SCAN+rVV10 run on HfZrSn2S8 (P2/m) finished: computed band gap Eg = 0.36 eV
PBEsol run on Li2EuGeS4 (I-42m), -0.75% biaxial strain in the (100) plane finished: net magnetic moment μ = 0.88 μB per atom
PBEsol run on Ca1 Ni1 O3 (Pm-3m) (remark: doubtful) finished: maximum site-projected spin moment = 0.303 Bohr magnetons, Voigt-Reuss-Hill Poisson ratio ν_VRH = 0.412
r2SCAN run on Ge4 Ir4 Zr3 (Immm) finished: mass per unit volume = 12.02 g/cm³, mean nearest-neighbor separation = 2.560 Å, a = 3.961 Å, b-axis length = 7.008 Å, c lattice constant = 13.27 Å, mean distance between the iridium site and the 10 closest atoms = 2.756 Å
PET-OMat-S (machine-learned potential) run on Co4 Ga5 Mn1 (P4/mmm) finished: bulk modulus B0 = 151 GPa
PBEsol run on KIn3I4 (Cmmm) finished: bulk modulus B0 = 17 GPa
HSE06 run on NaLiGaSbS4 (P2/m), on the lattice of NaLiScSbS4 finished: mean nearest-neighbor separation = 2.619 Å, mean distance between the gallium site and the 6 closest atoms = 2.528 Å
PBEsol run on Al1 Au1 Ni2 (P4/mmm) finished: bulk modulus B0 = 185 GPa
TM run on Fe1 Pd3 Ti4 (P4/mmm) finished: computed band gap Eg = 0.00 eV
PBEsol run on In1 Lu1 Zr4 (Cmmm) finished: enthalpy of formation = -0.16 eV per atom
HSE06 run on Hf2MnPt9 (P4/mmm), no spin finished: computed band gap Eg = 0.00 eV
HSEsol+SOC run on O4 Pb3 (Pbam), +1% uniaxial strain along [100], other dimensions held finished: CBM effective mass = 0.45 m_e